{"formula": "β-V4As3", "xc": "r²SCAN", "shear modulus [GPa]": 80, "Young modulus [GPa]": 193}